First-principles data

Task: estimate the PBEsol+DMFT result for Pb substituting for V in Cs2VBr6 [Fm-3m] (1 in 4).
Answer: maximum long-time d-shell magnetic moment in the paramagnetic phase 1.121 μB and maximum instantaneous local moment of a d shell 1.746 μB

Q: What does PBEsol+DMFT give for iron cobalt nickel boride (Fe4CoNi3B4) [Amm2]?
A: The maximum long-time d-shell magnetic moment in the paramagnetic phase is 1.163 μB and the maximum instantaneous local moment of a d shell is 2.039 μB.

Task: estimate the PBEsol+DMFT result for manganese nickel phosphide (Mn3NiP4) [Pm].
Answer: maximum long-time d-shell magnetic moment in the paramagnetic phase 0.378 μB, maximum instantaneous local moment of a d shell 1.870 μB and quasi-particle mass in units of the bare band mass 1.431

Task: estimate the PBEsol+DMFT result for a neutral Ti vacancy (next to 2 C and 4 N) in Ti4CrCN4 [C2/m] (30-atom cell) (remark: not the ground state).
Answer: maximum long-time d-shell magnetic moment in the paramagnetic phase 2.394 μB and maximum instantaneous local moment of a d shell 2.749 μB

Task: estimate the PBEsol+DMFT result for the (100) surface of Ga2MnWO8 [Cmmm] (9.5 Å film).
Answer: maximum long-time d-shell magnetic moment in the paramagnetic phase 3.928 μB and maximum instantaneous local moment of a d shell 4.016 μB

Q: What does PBEsol+DMFT give for a neutral vacancy on the Sc sublattice (6-fold site) in Sc3Fe4Ge2Si2 [Immm] (periodic cell with 33 atoms) (remark: not the ground state)?
A: The maximum long-time d-shell magnetic moment in the paramagnetic phase is 1.220 μB and the maximum instantaneous local moment of a d shell is 2.057 μB.

Q: What does PBEsol+DMFT give for the (110) facet of Mn2FeSn intermetallic [F-43m] (6.3 Å slab)?
A: The maximum long-time d-shell magnetic moment in the paramagnetic phase is 3.731 μB and the maximum instantaneous local moment of a d shell is 3.842 μB.

Task: estimate the PBEsol+DMFT result for the (111) facet of titanium gallium oxide (Ti6Ga2O) [Fm-3m] (4.6 Å slab).
Answer: maximum long-time d-shell magnetic moment in the paramagnetic phase 0.406 μB, maximum instantaneous local moment of a d shell 1.685 μB and quasi-particle mass in units of the bare band mass 1.386

Q: What does PBEsol+DMFT give for substitutional P on the Se site (site 5 of 7) in V2Sn2SSe7 [Cm] (doped with 7.14% phosphorus)?
A: The maximum long-time d-shell magnetic moment in the paramagnetic phase is 1.000 μB and the maximum instantaneous local moment of a d shell is 2.011 μB.

Task: estimate the PBEsol+DMFT result for Cr2GaC MAX phase.
Answer: maximum long-time d-shell magnetic moment in the paramagnetic phase 0.426 μB and maximum instantaneous local moment of a d shell 1.980 μB

Q: What does PBEsol+DMFT give for Fe3PtN [Pm-3m]?
A: The maximum long-time d-shell magnetic moment in the paramagnetic phase is 2.079 μB and the maximum instantaneous local moment of a d shell is 2.532 μB.

Task: estimate the PBEsol+DMFT result for the (11-20) facet of strontium rhodium oxide (SrRh2O6) [P-31m] (5.2 Å slab).
Answer: maximum long-time d-shell magnetic moment in the paramagnetic phase 0.007 μB and maximum instantaneous local moment of a d shell 1.367 μB

Task: estimate the PBEsol+DMFT result for substitutional Co on the Sn site in NiAs-type IrSn [P63/mmc] (doped with 5.56% cobalt).
Answer: maximum long-time d-shell magnetic moment in the paramagnetic phase 1.822 μB and maximum instantaneous local moment of a d shell 2.018 μB

Q: What does PBEsol+DMFT give for Ti3NbRu3Co intermetallic [Amm2]?
A: The maximum long-time d-shell magnetic moment in the paramagnetic phase is 0.798 μB and the maximum instantaneous local moment of a d shell is 1.728 μB.

Task: estimate the PBEsol+DMFT result for substitutional Au on the Ni site in L12 Ni3Ge [Pm-3m] (doped with 16.7% gold).
Answer: maximum long-time d-shell magnetic moment in the paramagnetic phase 0.067 μB and maximum instantaneous local moment of a d shell 1.009 μB

Task: estimate the PBEsol+DMFT result for a neutral B-on-N antisite in Ti2BN [Cmcm] (32-atom cell).
Answer: maximum long-time d-shell magnetic moment in the paramagnetic phase 0.110 μB and maximum instantaneous local moment of a d shell 1.567 μB

Q: What does PBEsol+DMFT give for Cr3W3Pt2 intermetallic [R32]?
A: The maximum long-time d-shell magnetic moment in the paramagnetic phase is 0.739 μB, the maximum instantaneous local moment of a d shell is 2.116 μB and the quasi-particle mass in units of the bare band mass is 1.572.

Q: What does PBEsol+DMFT give for chromium boride (Cr3B4) [Immm]?
A: The maximum long-time d-shell magnetic moment in the paramagnetic phase is 0.274 μB, the maximum instantaneous local moment of a d shell is 1.885 μB and the quasi-particle mass in units of the bare band mass is 1.296.

Q: What does PBEsol+DMFT give for substitutional Zn on the Fe site (site 4 of 5) in iron cobalt boride (Fe5Co3B4) [Cm] (substitution level 1/15)?
A: The maximum long-time d-shell magnetic moment in the paramagnetic phase is 1.458 μB and the maximum instantaneous local moment of a d shell is 2.169 μB.

Task: estimate the PBEsol+DMFT result for YPdNiIn [F-43m].
Answer: maximum long-time d-shell magnetic moment in the paramagnetic phase 0.121 μB, maximum instantaneous local moment of a d shell 0.991 μB and quasi-particle mass in units of the bare band mass 1.247

Task: estimate the PBEsol+DMFT result for substitutional Cd on the Al site in scandium chromium aluminum sulfide (ScCr2AlS6) [R3] (substitution level 1/4).
Answer: maximum long-time d-shell magnetic moment in the paramagnetic phase 3.091 μB and maximum instantaneous local moment of a d shell 3.309 μB

Q: What does PBEsol+DMFT give for substitutional Fe on the Ge site in alpha-GeTe (doped with 6.25% iron)?
A: The maximum long-time d-shell magnetic moment in the paramagnetic phase is 3.867 μB and the maximum instantaneous local moment of a d shell is 3.898 μB.

Q: What does PBEsol+DMFT give for substitutional N on the S site (site 2 of 4) in tantalum niobium tungsten sulfide (TaNbW2S8) [P-6m2] (substitution level 1/24)?
A: The maximum long-time d-shell magnetic moment in the paramagnetic phase is 0.229 μB and the maximum instantaneous local moment of a d shell is 1.688 μB.

Task: estimate the PBEsol+DMFT result for a neutral Rh antisite on the Mn site (site 3 of 3) in lanthanum manganese rhodium phosphide (La2Mn3RhP4) [P-4m2] (periodic cell with 30 atoms).
Answer: maximum long-time d-shell magnetic moment in the paramagnetic phase 2.122 μB and maximum instantaneous local moment of a d shell 2.741 μB

Task: estimate the PBEsol+DMFT result for substitutional Cr on the Ta site (6-fold site) in tantalum nitride (TaN) [P-62m] (doped with 11.1% chromium) (remark: doubtful: the cells may differ in a second way, such as a distortion that only some of them made, so their differences needn't come from the stated change).
Answer: maximum long-time d-shell magnetic moment in the paramagnetic phase 1.940 μB and maximum instantaneous local moment of a d shell 2.618 μB

Task: estimate the PBEsol+DMFT result for Sc4ZrTi3Co8 intermetallic [Pm-3m].
Answer: maximum long-time d-shell magnetic moment in the paramagnetic phase 0.314 μB, maximum instantaneous local moment of a d shell 1.618 μB and quasi-particle mass in units of the bare band mass 1.523

Q: What does PBEsol+DMFT give for Si substituting for C (site 1 of 2) in V3W4C2N5 [P3m1] (16.7% Si)?
A: The maximum long-time d-shell magnetic moment in the paramagnetic phase is 0.167 μB and the maximum instantaneous local moment of a d shell is 1.753 μB.

Task: estimate the PBEsol+DMFT result for CoAgAl2 intermetallic [P-3m1].
Answer: maximum long-time d-shell magnetic moment in the paramagnetic phase 0.363 μB and maximum instantaneous local moment of a d shell 1.386 μB

Task: estimate the PBEsol+DMFT result for copper bismuth fluoride (Cu2BiF8) [C2/m].
Answer: maximum long-time d-shell magnetic moment in the paramagnetic phase 0.976 μB and maximum instantaneous local moment of a d shell 1.058 μB

Q: What does PBEsol+DMFT give for Ba3Hf2MoO9 [P-3m1]?
A: The maximum long-time d-shell magnetic moment in the paramagnetic phase is 1.738 μB and the maximum instantaneous local moment of a d shell is 2.122 μB.

Q: What does PBEsol+DMFT give for CoNi2Zn intermetallic [R-3m]?
A: The maximum long-time d-shell magnetic moment in the paramagnetic phase is 0.993 μB, the maximum instantaneous local moment of a d shell is 1.667 μB and the quasi-particle mass in units of the bare band mass is 2.301.

Q: What does PBEsol+DMFT give for a neutral Mn interstitial in MgMnTeO6 [P312] (periodic cell with 27 atoms) (remark: not the ground state)?
A: The maximum long-time d-shell magnetic moment in the paramagnetic phase is 2.970 μB and the maximum instantaneous local moment of a d shell is 3.191 μB.